Simulation summary

compound, symmetry, system, method, remark, electron affinity [eV]
ordered MoS0.5Se1.5, -, "Te(Se) (site 2 of 3) in a sheet, 1-in-18 replacement", OFR2, doubtful, 4.2
tetragonal BeGeN2 (110), "I-42d, tetragonal", 8.9-Å-thick slab, DFT-r2SCAN, -, 3.7
tetragonal ZrMoO4 (110), "I41/amd, tetragonal", 8.8-Å-thick slab, DFT (LDA), doubtful, 3.6
monoclinic ordered In0.5Ga0.5S, "Cm, monoclinic", "freestanding sheet, 1 layer thick", r2SCAN+D3(BJ), doubtful, 3.5